LAK + Boltzmann transport with a constant mean free path predicts that Ga2LiPt in Fm-3m, no. 225 (geometry optimized at the r²SCAN level) (remark: not checked against measurements) has a transverse orbital magnetoresistance Δρ/ρ at Bλ = 100 T nm (averaged over three axes) of 0.97 %, a transverse orbital magnetoresistance Δρ/ρ at Bλ = 1000 T nm (averaged over three axes) of 25 %, an ordinary (orbital) longitudinal magnetoresistance averaged over three axes at a field–mean-free-path product of 100 T nm of 0.73 % and an ordinary (orbital) longitudinal magnetoresistance averaged over three axes at a field–mean-free-path product of 1000 T nm of 19 %.
HSE06 + Boltzmann transport with a constant mean free path predicts that HfRuSi in P-62m, no. 189 (geometry optimized at the r²SCAN level) (remark: not checked against measurements) has a transverse orbital magnetoresistance Δρ/ρ at Bλ = 100 T nm (averaged over three axes) of 1.7 %, a transverse orbital magnetoresistance Δρ/ρ at Bλ = 1000 T nm (averaged over three axes) of 57 %, an ordinary (orbital) longitudinal magnetoresistance averaged over three axes at a field–mean-free-path product of 100 T nm of 0.69 % and an ordinary (orbital) longitudinal magnetoresistance averaged over three axes at a field–mean-free-path product of 1000 T nm of 13 %.
r2SCAN + Boltzmann transport with a constant mean free path predicts that BaNi2Ge2 in I4/mmm (r2SCAN structure) (remark: not checked against measurements) has a transverse orbital magnetoresistance Δρ/ρ at Bλ = 100 T nm (averaged over three axes) of 0.93 %, a transverse orbital magnetoresistance Δρ/ρ at Bλ = 1000 T nm (averaged over three axes) of 25 %, an ordinary (orbital) longitudinal magnetoresistance averaged over three axes at a field–mean-free-path product of 100 T nm of 0.36 % and an ordinary (orbital) longitudinal magnetoresistance averaged over three axes at a field–mean-free-path product of 1000 T nm of 5.9 %.
r2SCAN + Boltzmann transport with a constant mean free path gives In4Pd2Y5 in Pbam, no. 55 (DFT-r2SCAN optimised structure, c0 < a0 < b0) (remark: not checked against measurements) a transverse orbital magnetoresistance Δρ/ρ at Bλ = 100 T nm (averaged over three axes) of 3.6 %, a transverse orbital magnetoresistance Δρ/ρ at Bλ = 1000 T nm (averaged over three axes) of 74 %, an ordinary (orbital) longitudinal magnetoresistance averaged over three axes at a field–mean-free-path product of 100 T nm of 1.4 % and an ordinary (orbital) longitudinal magnetoresistance averaged over three axes at a field–mean-free-path product of 1000 T nm of 18 %.
r2SCAN + Boltzmann transport with a constant mean free path gives LiMg2Tl in Fm-3m (r2SCAN structure) (remark: not checked against measurements; the lattice has imaginary phonons at 295 K in one or more functionals) a transverse orbital magnetoresistance Δρ/ρ at Bλ = 100 T nm (averaged over three axes) of 2.6 %, a transverse orbital magnetoresistance Δρ/ρ at Bλ = 1000 T nm (averaged over three axes) of 79 %, an ordinary (orbital) longitudinal magnetoresistance averaged over three axes at a field–mean-free-path product of 100 T nm of 1.7 % and an ordinary (orbital) longitudinal magnetoresistance averaged over three axes at a field–mean-free-path product of 1000 T nm of 34 %.
r2SCAN + spin-orbit coupling + Boltzmann transport with a constant mean free path gives LiMgPdSb in F-43m, no. 216 (geometry optimized at the r²SCAN level) (remark: not checked against measurements; the lattice has imaginary phonons at 295 K in one or more functionals) a transverse orbital magnetoresistance Δρ/ρ at Bλ = 100 T nm (averaged over three axes) of 2.9 %, a transverse orbital magnetoresistance Δρ/ρ at Bλ = 1000 T nm (averaged over three axes) of 110 %, an ordinary (orbital) longitudinal magnetoresistance averaged over three axes at a field–mean-free-path product of 100 T nm of 1.7 % and an ordinary (orbital) longitudinal magnetoresistance averaged over three axes at a field–mean-free-path product of 1000 T nm of 25 %.
HSE06 + Boltzmann transport with a constant mean free path gives Ga2Nb3 in P4/mbm, no. 127 (geometry optimized at the r²SCAN level) (remark: not checked against measurements) a transverse orbital magnetoresistance Δρ/ρ at Bλ = 100 T nm (averaged over three axes) of 1.4 %, a transverse orbital magnetoresistance Δρ/ρ at Bλ = 1000 T nm (averaged over three axes) of 38 %, an ordinary (orbital) longitudinal magnetoresistance averaged over three axes at a field–mean-free-path product of 100 T nm of 0.44 % and an ordinary (orbital) longitudinal magnetoresistance averaged over three axes at a field–mean-free-path product of 1000 T nm of 7.4 %.
HSE06 + Boltzmann transport with a constant mean free path gives Hg4Pt in Im-3m, no. 229 (geometry optimized at the r²SCAN level) (remark: not checked against measurements) a transverse orbital magnetoresistance Δρ/ρ at Bλ = 100 T nm (averaged over three axes) of 2.5 %, a transverse orbital magnetoresistance Δρ/ρ at Bλ = 1000 T nm (averaged over three axes) of 120 %, an ordinary (orbital) longitudinal magnetoresistance averaged over three axes at a field–mean-free-path product of 100 T nm of 1.4 % and an ordinary (orbital) longitudinal magnetoresistance averaged over three axes at a field–mean-free-path product of 1000 T nm of 25 %.
HSE06 + Boltzmann transport with a constant mean free path gives SrPdTl2 in Cmcm (r2SCAN structure, axes a < c < b) (remark: not checked against measurements) a transverse orbital magnetoresistance Δρ/ρ at Bλ = 100 T nm (averaged over three axes) of 3.3 %, a transverse orbital magnetoresistance Δρ/ρ at Bλ = 1000 T nm (averaged over three axes) of 63 %, an ordinary (orbital) longitudinal magnetoresistance averaged over three axes at a field–mean-free-path product of 100 T nm of 1.3 % and an ordinary (orbital) longitudinal magnetoresistance averaged over three axes at a field–mean-free-path product of 1000 T nm of 18 %.
PBEsol + Boltzmann transport with a constant mean free path gives RhBi3 in Pnma (r2SCAN structure, axes b < a < c) (remark: not checked against measurements; without dispersion, so weakly bound layers or chains may lie too far apart) a transverse orbital magnetoresistance Δρ/ρ at Bλ = 100 T nm (averaged over three axes) of 2.1 %, a transverse orbital magnetoresistance Δρ/ρ at Bλ = 1000 T nm (averaged over three axes) of 57 %, an ordinary (orbital) longitudinal magnetoresistance averaged over three axes at a field–mean-free-path product of 100 T nm of 0.94 % and an ordinary (orbital) longitudinal magnetoresistance averaged over three axes at a field–mean-free-path product of 1000 T nm of 21 %.
LAK + Boltzmann transport with a constant mean free path predicts that Ga3Ni2 in P-3m1, no. 164 (geometry optimized at the r²SCAN level) (remark: not checked against measurements) has a transverse orbital magnetoresistance Δρ/ρ at Bλ = 100 T nm (averaged over three axes) of 0.78 %, a transverse orbital magnetoresistance Δρ/ρ at Bλ = 1000 T nm (averaged over three axes) of 22 %, an ordinary (orbital) longitudinal magnetoresistance averaged over three axes at a field–mean-free-path product of 100 T nm of 0.37 % and an ordinary (orbital) longitudinal magnetoresistance averaged over three axes at a field–mean-free-path product of 1000 T nm of 6.7 %.
r2SCAN + Boltzmann transport with a constant mean free path gives NiSb3 in Im-3, no. 204 (geometry optimized at the r²SCAN level) (remark: not checked against measurements) a transverse orbital magnetoresistance Δρ/ρ at Bλ = 100 T nm (averaged over three axes) of 3.7 %, a transverse orbital magnetoresistance Δρ/ρ at Bλ = 1000 T nm (averaged over three axes) of 49 %, an ordinary (orbital) longitudinal magnetoresistance averaged over three axes at a field–mean-free-path product of 100 T nm of 1.4 % and an ordinary (orbital) longitudinal magnetoresistance averaged over three axes at a field–mean-free-path product of 1000 T nm of 16 %.
LAK + Boltzmann transport with a constant mean free path gives β1-HV2 (r2SCAN-relaxed structure, b < a < c) (remark: not checked against measurements; the lattice has imaginary phonons at 295 K in one or more functionals) a transverse orbital magnetoresistance Δρ/ρ at Bλ = 100 T nm (averaged over three axes) of 0.59 %, a transverse orbital magnetoresistance Δρ/ρ at Bλ = 1000 T nm (averaged over three axes) of 20 %, an ordinary (orbital) longitudinal magnetoresistance averaged over three axes at a field–mean-free-path product of 100 T nm of 0.31 % and an ordinary (orbital) longitudinal magnetoresistance averaged over three axes at a field–mean-free-path product of 1000 T nm of 11 %.
HSE06 + Boltzmann transport with a constant mean free path gives LiPt2 in Fd-3m, no. 227 (geometry optimized at the r²SCAN level) (remark: not checked against measurements) a transverse orbital magnetoresistance Δρ/ρ at Bλ = 100 T nm (averaged over three axes) of 1.3 %, a transverse orbital magnetoresistance Δρ/ρ at Bλ = 1000 T nm (averaged over three axes) of 36 %, an ordinary (orbital) longitudinal magnetoresistance averaged over three axes at a field–mean-free-path product of 100 T nm of 0.69 % and an ordinary (orbital) longitudinal magnetoresistance averaged over three axes at a field–mean-free-path product of 1000 T nm of 14 %.
LAK + Boltzmann transport with a constant mean free path gives shandite-type Pb2Pd3Se2 (geometry optimized at the r²SCAN level) (remark: not checked against measurements) a transverse orbital magnetoresistance Δρ/ρ at Bλ = 100 T nm (averaged over three axes) of 2.8 %, a transverse orbital magnetoresistance Δρ/ρ at Bλ = 1000 T nm (averaged over three axes) of 92 %, an ordinary (orbital) longitudinal magnetoresistance averaged over three axes at a field–mean-free-path product of 100 T nm of 1.2 % and an ordinary (orbital) longitudinal magnetoresistance averaged over three axes at a field–mean-free-path product of 1000 T nm of 20 %.
HSE06 + Boltzmann transport with a constant mean free path gives CaZn11 in I4_1/amd, no. 141 (geometry optimized at the r²SCAN level) (remark: not checked against measurements) a transverse orbital magnetoresistance Δρ/ρ at Bλ = 100 T nm (averaged over three axes) of 3.3 %, a transverse orbital magnetoresistance Δρ/ρ at Bλ = 1000 T nm (averaged over three axes) of 58 %, an ordinary (orbital) longitudinal magnetoresistance averaged over three axes at a field–mean-free-path product of 100 T nm of 1.7 % and an ordinary (orbital) longitudinal magnetoresistance averaged over three axes at a field–mean-free-path product of 1000 T nm of 18 %.